Compound & Space group & Functional & Density of states within about 0.4 eV of the Fermi level [states/eV per atom] \\
\hline
ZrTi2CdIn2 & I4/mmm & HSE06 & 0.633 \\
Cu5Au3 & Cmmm, orthorhombic & HSE06 & 0.228 \\